Compound  Space group  Case  Functional  Remark  Result
AlMo₃  Pm-3n  Li_Mo, rich limits set by the pure elements or spontaneous vacancies, ignoring other compounds  PBEsol on r2SCAN geometries  not checked against measurements  dissolution energy of Li from bulk Li (Mo-rich) 1.84 eV; dissolution energy of Li from bulk Li (Al-rich) 1.52 eV
O vacancy plus added NH near the interface between amorphous La₂O₃ and the amorphous SiO₂ beneath it  -  0.5 Å into the amorphous La2O3 from interface 1  DFT-r2SCAN  one site in one model; the passivant doesn't stay bonded at the defect; includes a wider rearrangement of the stack; its depth differs with its charge; not checked against measurements  energy released on capture of a gas-phase NH radical (EF = E_VBM + Eg in amorphous La₂O₃) 6.85 eV